DFT results

cubic Na4Cl3F in No. 221 by r2SCAN meta-GGA (remark: doubtful: it includes the strain energy of another functional's geometry) → NaCl–NaF mixing energy (Fm-3m endmembers as reference) 93.06 meV/atom